Calculated properties

Compound, Space group, System, Theory, Remark, Result, experiment
CoPtNi3Al3 intermetallic, #99, "(110) facet, d_slab = 10.0 Å", DFT-LDA, doubtful: it includes the strain energy of another functional's geometry, surface energy σ 2.32 J/m^2, -
In3PAs2, #44, -, PET-MAD-S 1.6 (machine-learned potential), -, Debye temperature (elastic) 243.0 K, -
KTlSe2 (potassium thallium selenide), #140, "(101) facet, d_slab = 13.2 Å", DFT (PBEsol), -, E_vac − E_VBM 4.90 eV, -
Ca2Pd4Ga3Si (calcium palladium gallium silicide), #115, -, MACE-MPA-0 (machine-learned potential), doubtful: it relaxed to a cell whose proportions differ from the given one's by over 8%, Voigt–Reuss–Hill shear modulus 16.66 GPa; Hill Young's modulus E_H 46.58 GPa; elastic modulus C11 97.30 GPa; elastic modulus C12 50.55 GPa; elastic modulus C13 76.15 GPa; elastic modulus C33 104.1 GPa, -
Ta2Sn4Pt2PSe15, Pm, middle pair, r2SCAN+rVV10, -, electronic density of states near the Fermi level (within about 0.4 eV) 0.263 states/eV per atom; E_int of the pair (< 0 for attraction) -0.250 eV, -
HfTaNb4B8 (hafnium tantalum niobium boride), #12, -, r2SCAN meta-GGA, -, calculated E_g 0.00 eV, -
BaPtCu intermetallic, #187, "point defect Ga_{Pt}, 1 out of 8", DFT (PBEsol), doubtful, substitutional energy 0.48 eV, -
ordered Hf0.25Zr0.75O2, #21, "neutral point defect V_{O} (site 3 of 3), calculated in a cell of 36 atoms", HSE06 hybrid DFT, -, average displacement of first-nearest-neighbor atoms away from the defect site -0.003 Å; maximum host-atom displacement Δr_max 0.054 Å, -
Cu4SnSb, F-43m, "Mg substituting for Sn, 1 in 4", BEEF-vdW, doubtful: it includes the strain energy of another functional's geometry, substitutional energy -1.01 eV, -
KCsSeF6, #149, "neutral point defect K_{i}, calculated in a cell of 27 atoms", DSH, -, calculated largest energy gap near the Fermi level 4.902 eV; calculated ε(lowest unoccupied) − ε(highest occupied) 0.000 eV; total magnetization of the cell 1 Bohr magnetons; maximum local spin moment 0.202 Bohr magnetons, -
Ti2Sn3S4Se6, Cm, -, r2SCAN+D3(BJ), -, average spacing between neighboring layers 6.053 Å, -
SbGaTe3, P-1, "neutral Ga-on-Te antisite (site 3 of 3), 30-atom cell", r2SCAN+D3(BJ), -, average displacement of first-nearest-neighbor atoms away from the defect site -0.364 Å; maximum host-atom displacement Δr_max 1.020 Å, -
HfS (hafnium sulfide), #109, "(110) facet, d_slab = 17.9 Å", r2SCAN meta-GGA, -, surface energy σ 1.71 J/m^2, -
AlIn2AsSb2, #22, -, r2SCAN meta-GGA, -, electronic density of states near the Fermi level (within about 0.4 eV) 0.381 states/eV per atom, -
Ba2ThAg2Se5, C2/m, -, PET-OMat-S (machine-learned potential), -, bulk modulus 37 GPa, -
Zr2TiSnTe8 (zirconium titanium tin telluride), #10, "point defect Se_{Te} (next to 1 Sn, 1 Ti and 1 Zr), 1 out of 16", HSE06+D3(BJ), -, electronic density of states near the Fermi level (within about 0.4 eV) 0.295 states/eV per atom, -
Mo2STeSe2, #6, -, rev-vdW-DF2, -, calculated E_g 0.00 eV, -
GaN (gallium nitride), -, "(110) thin film, around 8 angstroms thick, outermost gallium swapped out for indium", r2SCAN meta-GGA, -, electronic density of states near the Fermi level (within about 0.2 eV) 0.114 states/eV per atom, -
cubic Hf3N4, I-43d, "neutral N interstitial, 28-atom cell", r2SCAN meta-GGA, -, maximum host-atom displacement Δr_max 0.739 Å, -
HfVGa intermetallic, #74, "point defect Ti_{V}, 1 out of 12", DFT (PBEsol), doubtful: it relaxed to a cell whose proportions differ from the given one's by over 8%, electronic density of states near the Fermi level (within about 0.4 eV) 0.913 states/eV per atom, -
RuCo2Cu intermetallic, #123, "neutral point defect Ru_{Cu}, vs. pure elements, 32 atoms/cell", r2SCAN meta-GGA, doubtful: it includes the strain energy of another functional's geometry, ΔE_f 0.86 eV, -
LaTa2Ir2, I4/mmm, "Ni substituting for Ir, 5.56% Ni", DFT (PBEsol), -, electronic density of states near the Fermi level (within about 0.4 eV) 0.648 states/eV per atom, -
LaCoSb2, P4/nmm, "(101) surface, 4.0 Å film", HSE06 hybrid DFT, -, electronic density of states near the Fermi level (within about 0.2 eV) 0.182 states/eV per atom; spin polarization near the Fermi level 8.96 %; maximum local spin moment 1.928 Bohr magnetons, -
ZrSn2S2Se4, P3m1, "Pb substituting for Sn (next to 3 S and 3 Se), 1 in 8", r2SCAN+D3(BJ), -, calculated ε(lowest unoccupied) − ε(highest occupied) 0.177 eV, -
Ni6CuAl5, Immm, "Fe substituting for Ni (next to 6 Al, 2 Cu and 6 Ni), 16.7% Fe", DFT (PBEsol), doubtful, total magnetization of the cell 0.345 Bohr magnetons; maximum local spin moment 0.346 Bohr magnetons, -
YNbO4, P2/c, -, DFT (PBEsol), without LO-TO splitting, highest phonon wavenumber at q = 0 (without LO–TO splitting) 797 cm^-1, "YNbO4 (M fergusonite (monoclinic), C2/c): highest zone-centre phonon = 815 cm⁻¹ (powder, Raman-active modes only, Raman spectroscopy)"
BaLa2Zn3 intermetallic, #123, "(110) facet, d_slab = 8.0 Å", PET-OMAD-S (machine-learned potential), -, surface energy σ 0.60 J/m^2, -
CaAgO2 (calcium silver oxide), #12, -, DFT (PBEsol), -, Debye temperature (elastic) 401.9 K, -
(100) Zn4HgS3Se2 surface, #44, d_slab = 3.9 Å, HSE06 hybrid DFT, -, ⟨d_NN⟩ 2.322 Å; separation of the film's two opposite outermost atomic planes 2.689 Å; minimum interatomic distance 2.250 Å, -
HfMnPd6 intermetallic, #194, -, DFT (PBEsol), -, a-axis length 5.543 Å; lattice constant c 8.988 Å, -
Y5N (yttrium nitride), #166, "(11-20) facet, d_slab = 3.5 Å", r2SCAN+SOC, -, electronic density of states near the Fermi level (within about 0.2 eV) 1.480 states/eV per atom, -
(001) Zr8CN2 surface, #12, d_slab = 4.9 Å, DFT (PBEsol), -, WF 3.85 eV, -